[PBEsol+DMFT] Hf4TiS5Se5 (space group P3m1, no. 156), +2% (0001) biaxial strain, out-of-plane dimension fixed: calculated band gap = 0.38 eV
[r2SCAN+D3(BJ)] Bi3SbSeTe5 (space group R3m, no. 160), biaxial ε∥ = +2%, (0001) plane: total energy per atom referenced to zero strain = 5.759 meV/atom, mean in-plane normal stress in the tension-positive convention = 1.358 GPa
[HSE06] Li4SiGeS6 (space group Cm, no. 8): calculated band gap = 2.42 eV
[PBEsol] Ir2PtNi (space group Cmcm) (remark: doubtful: the average over energy may be far from the value at the Fermi level itself, and can even change the other way): electronic density of states near the Fermi level (within about 0.2 eV) = 1.370 states/eV per atom
[r2SCAN] Cr2NbWN4 (space group P3m1, no. 156): electronic density of states near the Fermi level (within about 0.2 eV) = 0.373 states/eV per atom
[PBEsol] cubic double perovskite Sr2AlNbO6, +3.6% uniaxial deformation along [111]: mean atomic volume = 11.9 A^3/atom
[PBEsol] Zr2MnIr2CoAl2 (space group P-4m2) (remark: doubtful): formation energy from the elements = -0.67 eV atom⁻¹
[LDA] rock salt YSe (space group Fm-3m, no. 225), at 4.5 GPa: electronic density of states near the Fermi level (within about 0.2 eV) = 0.486 states/eV per atom, mean Fermi velocity ⟨vF⟩ = 8.569 10⁵ m/s
[PBEsol] CdGd3O (space group R-3m, no. 166), -2% uniaxial deformation along [0001]: largest local magnetic moment (spin contribution) = 6.938 Bohr magnetons, total energy per atom referenced to zero strain = 3.107 meV/atom, σ (uniaxial, tension positive) = -2.297 GPa
[LC-ωPBE] Be3HgS4 (space group P-43m, no. 215): calculated band gap = 8.50 eV
[r2SCAN] Hf2Zr2CN3 (space group P3m1, no. 156), biaxial ε∥ = +3%, (0001) plane: electronic density of states near the Fermi level (within about 0.2 eV) = 0.242 states/eV per atom, mean in-plane normal stress in the tension-positive convention = 16.95 GPa
[r2SCAN] Pd2Pt6In (space group Imm2, no. 44), biaxial ε∥ = +1.5%, (100) plane: mean atomic volume = 15.7 A^3/atom
[HSE06] Pd12AuSn3 (space group P4/mmm): electronic density of states near the Fermi level (within about 0.4 eV) = 0.381 states/eV per atom
[PET-OMat-S (machine-learned potential)] Ca2FeIr4Ge3 (space group P-4m2, no. 115): mean atomic volume = 18.1 A^3/atom
[PBEsol] Hf2Pt2Co2ZnGa (space group P-4m2, no. 115), at 4.5 GPa: lattice constant a = 4.381 angstrom, length of lattice vector c = 6.053 angstrom, crystal density = 14.29 g/cm^3, average nearest-neighbor distance = 2.660 angstrom, min. Hf–1NN distance = 2.659 angstrom, distance from Hf to its farthest first-shell neighbor = 2.666 angstrom
[PET-OMat-S (machine-learned potential)] ZrTa3Si3Ge (space group Pm, no. 6): formation energy from the elements = -0.45 eV atom⁻¹
[AM05] ordered AlSb0.5P0.5 (space group I-42d, no. 122), at 2 GPa: calculated band gap = 0.75 eV
[rVV10] C6H23N3NiO7Te (space group P-1): formation energy from the elements = -0.50 eV atom⁻¹
[PBEsol] NaLiAgF6 (space group P-31c, no. 163): formation energy from the elements = -1.78 eV atom⁻¹
[v2-sregTM] In4Ga3P5Bi2 (space group R3m, no. 160): electronic density of states near the Fermi level (within about 0.4 eV) = 0.352 states/eV per atom
[LDA (VWN)] RuCoNi2Si8 (space group R-3m, no. 166), at 12 GPa: calculated band gap = 0.00 eV
[DD-r2SCANH] γ-Bi2Sn2O7, +2% (110) biaxial strain, out-of-plane dimension fixed: calculated minimum vertical band gap = 4.549 eV
[HSE06] In2Ga3P4As (space group Cm), +2% uniaxial strain along [100]: mean atomic volume = 23.0 A^3/atom
[PBEsol] YScTi2V2Ir4 (space group C222), -4.5% biaxial strain in the (001) plane, other dimensions held: electronic density of states near the Fermi level (within about 0.2 eV) = 0.636 states/eV per atom, total energy per atom referenced to zero strain = 100.2 meV/atom, mean in-plane normal stress in the tension-positive convention = -22.25 GPa